amorphous In-Ga-O with In:Ga = 3:1, In atom (bonded to 6 O; 2.98 Å from the defect) at interstitial H (charge -1; as H on metal; nearest metals Ga at 1.6 Å, In at 2.3 Å, In at 3.0 Å, Ga at 3.4 Å and In at 3.5 Å)
functional: HSE06 on r²SCAN geometries
remark: such values missed their lab check, which had only other elements; a learned potential made the glass; usually not the lowest form at this charge; includes a lasting rearrangement of the glass
¹¹⁵In NQCC (C_Q): -204 MHz

In-Ga-Zn oxide (amorphous, 1:3:6 metal atomic ratio), In atom (bonded to 5 O at 2.06 to 2.23 Å), defect-free, quenched sample 5
functional: r²SCAN with semicore states
remark: such values missed their lab check, which had only other elements; a learned potential made the glass
¹¹⁵In NQCC (C_Q): -166 MHz

amorphous In-Ga oxide (In:Ga = 2:1), In atom (bonded to 6 O; 3.82 Å from the defect) at an O vacancy holding one H (charge +1; as H on metal; the missing O was bonded to 3 In and 1 Ga; nearest metals In at 2.2 Å, In at 2.2 Å, In at 2.2 Å, Ga at 2.3 Å and Ga at 4.0 Å)
functional: HSE06 on r²SCAN geometries
remark: such values missed their lab check, which had only other elements; a learned potential made the glass
¹¹⁵In NQCC (C_Q): 182 MHz

In-Ga-Zn oxide (amorphous, 4:1:1 metal atomic ratio), In atom (bonded to 6 O; to 5 O without the defect; 2.62 Å from the defect) at two interstitial H from a split H2 (charge 0; as one H on metal and a hydroxyl; the metals nearest to either H are In at 1.8 Å, In at 2.6 Å, In at 2.6 Å, In at 2.6 Å and In at 2.7 Å)
functional: LAK on r²SCAN geometries
remark: such values missed their lab check, which had only other elements; a learned potential made the glass
¹¹⁵In NQCC (C_Q): -159 MHz

amorphous In-Zn-O with In:Zn = 5:1, In atom (bonded to 5 O; 3.15 Å from the defect) at interstitial H (charge -1; as H on metal; nearest metals Zn at 1.7 Å, In at 1.9 Å, In at 2.3 Å, In at 3.1 Å and In at 3.4 Å)
functional: HSE06 on r²SCAN geometries
remark: such values missed their lab check, which had only other elements; a learned potential made the glass; usually not the lowest form at this charge
¹¹⁵In NQCC (C_Q): 154 MHz

amorphous In-Ga-O with In:Ga = 1:1, In atom (bonded to 5 O; 3.36 Å from the defect) at an O vacancy with one H 4.3 Å away (charge -1; as H on metal; the missing O was bonded to 1 In and 2 Ga; the metals nearest to the vacant site are Ga at 1.6 Å, Ga at 1.7 Å, In at 1.8 Å, Ga at 2.7 Å and Ga at 4.2 Å)
functional: DFT (r2SCAN)
remark: such values missed their lab check, which had only other elements; a learned potential made the glass; metals trap two of the electrons, and in HSE06 such forms are almost never as stable as charge +1
¹¹⁵In NQCC (C_Q): -223 MHz
ηQ: 0.81

In-Ga-Zn oxide (amorphous, 1:2:1 metal atomic ratio), In atom (bonded to 4 O; to 5 O without the defect; 2.88 Å from the defect) at an O vacancy holding two H (charge +2; as one H on metal and a hydroxyl; the missing O was bonded to 1 In, 1 Ga and 1 Zn; nearest metals Zn at 1.9 Å, Ga at 2.1 Å, In at 2.9 Å, Ga at 3.3 Å and Ga at 3.3 Å)
functional: HSE06 on r²SCAN geometries
remark: such values missed their lab check, which had only other elements; a learned potential made the glass; the sign means little, as η is near 1
¹¹⁵In NQCC (C_Q): 209 MHz

In-Ga-Zn oxide (amorphous, 1:4:1 metal atomic ratio), In atom (neighbours O at 2.03, 2.12, 2.12, 2.25 and 2.31 Å; nearest metal Ga at 2.99 Å; 2.46 Å from the defect) at an O vacancy (charge +2; the missing O was bonded to 3 In and 1 Ga; nearest metals In at 2.4 Å, In at 2.5 Å, In at 2.5 Å, Ga at 2.5 Å and Ga at 3.2 Å)
functional: HSE06 on r²SCAN geometries
remark: such values missed their lab check, which had only other elements; a learned potential made the glass; includes a lasting rearrangement of the glass
¹¹⁵In NQCC (C_Q): 289 MHz
ηQ: 0.37

amorphous In-Zn-O with In:Zn = 2:1, In atom (bonded to 5 O; to 6 O without the defect; 2.69 Å from the defect) at an O vacancy (charge +2; the missing O was bonded to 4 In; nearest metals In at 2.4 Å, In at 2.5 Å, In at 2.5 Å, In at 2.7 Å and Zn at 3.5 Å)
functional: DFT (r2SCAN)
remark: such values missed their lab check, which had only other elements; a learned potential made the glass
¹¹⁵In NQCC (C_Q): 215 MHz
ηQ: 0.45

amorphous In-Zn-O with In:Zn = 1:5, In atom (bonded to 5 O; 3.37 Å from the defect) at an O vacancy (charge 0; the missing O was bonded to 1 In and 3 Zn; nearest metals Zn at 1.7 Å, Zn at 1.7 Å, Zn at 1.7 Å, In at 2.5 Å and In at 3.4 Å)
functional: DFT (r2SCAN)
remark: such values missed their lab check, which had only other elements; a learned potential made the glass
¹¹⁵In NQCC (C_Q): -95 MHz
ηQ: 0.42

In-Ga-Zn oxide (amorphous, 2:1:2 metal atomic ratio), In atom (bonded to 5 O at 2.08 to 2.20 Å), defect-free, quenched sample 5
functional: LAK on r²SCAN geometries
remark: such values missed their lab check, which had only other elements; a learned potential made the glass
¹¹⁵In NQCC (C_Q): 125 MHz

In-Ga-Zn oxide (amorphous, 3:2:1 metal atomic ratio), In atom (bonded to 5 O and 1 H; to 6 O without the defect; 1.95 Å from the defect) at an O vacancy holding one H (charge -1; as H on metal; the missing O was bonded to 4 In; nearest metals In at 1.9 Å, In at 2.1 Å, In at 2.4 Å, In at 2.9 Å and Ga at 3.5 Å)
functional: HSE06 on r²SCAN geometries
remark: such values missed their lab check, which had only other elements; a learned potential made the glass; it may ionize in a larger cell; metals trap two of the electrons, and in HSE06 such forms are almost never as stable as charge +1
¹¹⁵In NQCC (C_Q): 246 MHz

glassy In2O3, In atom (bonded to 6 O; 2.63 Å from the defect) at interstitial H (charge -1; as a hydroxyl; nearest metals In at 2.4 Å, In at 2.6 Å, In at 2.6 Å, In at 2.9 Å and In at 2.9 Å)
functional: HSE06 on r²SCAN geometries
remark: such values missed their lab check, which had only other elements; a learned potential made the glass; it may ionize in a larger cell; metals trap two of the electrons, and in HSE06 such forms are almost never as stable as charge +1; includes a lasting rearrangement of the glass
¹¹⁵In NQCC (C_Q): -338 MHz

In-Ga-Zn oxide (amorphous, 1:1:2 metal atomic ratio), In atom (bonded to 6 O at 2.07 to 2.28 Å), defect-free, quenched sample 7
functional: r²SCAN with semicore states
remark: such values missed their lab check, which had only other elements; a learned potential made the glass
¹¹⁵In NQCC (C_Q): 188 MHz

amorphous In-Ga-Zn oxide (In:Ga:Zn = 5:1:6), In atom (bonded to 5 O; 3.94 Å from the defect) at an O vacancy holding two H (charge +2; as one H on metal and a hydroxyl; the missing O was bonded to 4 Zn; nearest metals Zn at 1.9 Å, Zn at 1.9 Å, Zn at 2.0 Å, Zn at 2.0 Å and Ga at 3.6 Å)
functional: LAK on r²SCAN geometries
remark: such values missed their lab check, which had only other elements; a learned potential made the glass
¹¹⁵In NQCC (C_Q): -208 MHz

In-Ga-Zn oxide (amorphous, 5:1:3 metal atomic ratio), In atom (bonded to 5 O; 2.70 Å from the defect) at an O vacancy holding two H (charge +2; as one H on metal and a hydroxyl; the missing O was bonded to 2 In and 2 Zn; nearest metals In at 1.9 Å, Zn at 2.1 Å, Zn at 2.2 Å, In at 2.6 Å and Zn at 3.7 Å)
functional: LAK on r²SCAN geometries
remark: such values missed their lab check, which had only other elements; a learned potential made the glass
¹¹⁵In NQCC (C_Q): 250 MHz